{"compound": "4H-carborundum", "system": "(S_C + C_Si) complex, 4H polytype, charge state 0, point group Cs", "method": "RPBE at r²SCAN's lattice", "⟨d(C–C)⟩ over 3 C neighbors of the defect C [Å]": 1.606}